Calculated properties

We ran harmonic transition-state theory on optB88-vdW//rev-vdW-DF2 on CH3C(C)C(CH2)CH3* + O* → CH3C(CH2)C(C)CH2* + OH* on Ru(10-15) (remark: the same calculation in rev-vdW-DF2 missed its lab check on barriers) and found that its log10 of the forward rate constant in site⁻¹ s⁻¹ at 200 °C and unit coverages is -0.1, its log10 of the forward rate constant in site⁻¹ s⁻¹ at 300 °C and unit coverages is 2.2, its log10 of the forward rate constant in site⁻¹ s⁻¹ at 400 °C and unit coverages is 3.8 and its log10 of the site-normalized backward rate constant in s⁻¹ at unit coverages, 300 °C is 1.6.
When Mo–O bond scission in MoO(N(CH3)2)* to form Mo(N(CH3)2)* and O* on Mo(110) is calculated with harmonic transition-state theory on r2SCAN+rVV10//rev-vdW-DF2 (remark: the same calculation in rev-vdW-DF2 missed its lab check on barriers; no saddle, as the path falls straight to the products), the log10 kf(200 °C) in s⁻¹ is 8.3, the log10 kf(300 °C) in s⁻¹ is 9.0, the log10 kf(400 °C) in s⁻¹ is 9.6 and the log10 of the site-normalized backward rate constant in s⁻¹ at unit coverages, 300 °C is 9.4.